compound	system	functional	remark	result
tetragonal (P42/nmc) HfO2 with La on 12.5% of the cation sites and F on 6.25% of the anion sites	stress-free, one quasi-random Hf28La4O60F4 cell	HSE06 on r2SCAN+rVV10 geometries	not checked against measurements; the tetragonal cell is distorted, and is tetragonal only on average	theoretical bandgap energy (counting any defect levels) 5.88 eV
layered hexagonal (held flat) AlN with In on 25% of the cation sites, with the dopants confined to every second basal plane	stress-free, Al36In12N48 cell	r2SCAN+rVV10	the same calculation in HSE06 missed its lab check	theoretical bandgap energy (counting any defect levels) 2.35 eV
polar orthorhombic (Pca21) HfO$_{2}$ with Ce on 6.25% of the cation sites	in-plane lattice fixed to the polar phase's (001) plane at 0% biaxial strain, most stable orientation of this phase, one Hf$_{30}$Ce$_{2}$O$_{64}$ special quasirandom structure	HSE06 on r2SCAN+rVV10 geometries	not checked against measurements	theoretical bandgap energy (counting any defect levels) 4.01 eV
180° domain wall parallel to (21$\bar{3}$0) in ZnO (wurtzite, P6_3mc)	array of kinks spaced 2.5 cells apart on an IDB*, wall moves as the kinks move, +3% equibiaxial strain in the (0001) plane	r2SCAN+rVV10	not checked against measurements; small changes of the gap are unreliable	theoretical bandgap energy (of a single domain, on the supercell's k-mesh) 1.24 eV; theoretical bandgap energy (with the walls, on the supercell's k-mesh) 1.23 eV; E$_{VBM}$ − E$_{VBM}$(single domain) 0.02 eV; CBO relative to a single domain 0.01 eV
rutile-structured TiO$_{2}$	(001) film, -3% epitaxial strain, P42/mnm structure	HSE06 on r2SCAN+rVV10 geometries	not checked against measurements	theoretical bandgap energy 3.50 eV
AbbA BccB-stacked parallel InSe bilayer	site letters run upward through the stack, cations lowercase and anions uppercase	rev-vdW-DF2	not checked against measurements	theoretical bandgap energy 0.95 eV
In/Cl co-substituted rutile TiO$_{2}$ (1 Ti-site In and 1 O-site Cl per 8 f.u.)	minimum-energy configuration among those examined, no residual stress, sp. gr. Cm	HSE06 on r2SCAN+rVV10 geometries	not checked against measurements	theoretical bandgap energy 3.57 eV
wurtzite GaN doped with 50% Lu on the cation sites	no applied stress, one quasirandom Ga$_{24}$Lu$_{24}$N$_{48}$ supercell, single-domain homogeneous reversal by way of the h-BN-type structure	HSE06 on r2SCAN+rVV10 geometries	-	theoretical bandgap energy (at the transition state) 2.22 eV
antipolar Pbca phase of Hf$_{0.5}$Zr$_{0.5}$O$_{2}$ with 6.25% of the cations replaced by Al, another 6.25% by Ga and 3.12% of the O atoms removed for charge compensation	stress-free, Hf$_{14}$Zr$_{14}$Al$_{2}$Ga$_{2}$O$_{62}$ SQS supercell, one configuration	r2SCAN+rVV10	not checked against measurements	theoretical bandgap energy (counting any defect levels) 4.30 eV
antipolar Pbca phase of Hf$_{0.5}$Zr$_{0.5}$O$_{2}$ with 12.5% of the cations replaced by Gd, another 6.25% by Si and 3.12% of the O atoms removed for charge compensation	stress-free, Hf$_{13}$Zr$_{13}$Gd$_{4}$Si$_{2}$O$_{62}$ SQS supercell, one configuration	r2SCAN+rVV10	not checked against measurements; 4f levels left out	theoretical bandgap energy (counting any defect levels) 4.19 eV
Pca2₁ ZrO$_{2}$ with 12.5% Ga on cation sites, compensated by vacancies on 3.12% of O sites	stress-free, Zr$_{28}$Ga$_{4}$O$_{62}$ SQS supercell, one configuration	HSE06 on r2SCAN+rVV10 geometries	not checked against measurements; the polar phase is strongly distorted	theoretical bandgap energy (counting any defect levels) 5.39 eV
P42/nmc-phase ZrO$_{2}$ whose cation sites are 3.12% Ba and whose O sites are 1.56% vacant, the vacancies compensating the dopant	stress-free, Zr$_{31}$BaO$_{63}$ SQS supercell, one configuration	r2SCAN	not checked against measurements	theoretical bandgap energy (counting any defect levels) 4.45 eV
Y-doped rocksalt Ga$_{0.75}$Sc$_{0.25}$N with 8.33% of the cation sites substituted	stress-free, Ga$_{32}$Sc$_{12}$Y$_{4}$N$_{48}$ SQS supercell, one configuration	HSE06 on r2SCAN+rVV10 geometries	this method missed its lab check	theoretical bandgap energy (counting any defect levels) 2.52 eV
SrTiO$_{3}$ perovskite (2 Ga_Ti + 1 O vacancy per 8 f.u.)	minimum-energy arrangement among those tried, cell and ions relaxed to zero stress, Pmm2	DD-PBE0 on r2SCAN+rVV10 geometries	not checked against measurements; its symmetry isn't settled	theoretical bandgap energy 3.40 eV
Pca2₁ ZrO$_{2}$ with 6.25% Gd on cation sites, compensated by vacancies on 1.56% of O sites	(001) film, biaxial strain ε = +1%, one quasi-random cation arrangement in a Zr$_{30}$Gd$_{2}$O$_{63}$ cell	PBEsol	not checked against measurements; 4f levels left out	theoretical bandgap energy (counting any defect levels) 3.47 eV
180° (100) wall between ferroelectric domains of Pca21 orthorhombic ZrO$_{2}$	with the tetragonal pattern reversed and the polar layers shifted by half a cell	HSE06 on r2SCAN+rVV10 geometries	not checked against measurements	theoretical bandgap energy (of a single domain, on the supercell's k-mesh) 5.52 eV; theoretical bandgap energy (with the walls, on the supercell's k-mesh) 5.49 eV; E$_{VBM}$ − E$_{VBM}$(single domain) 0.02 eV; CBO relative to a single domain -0.02 eV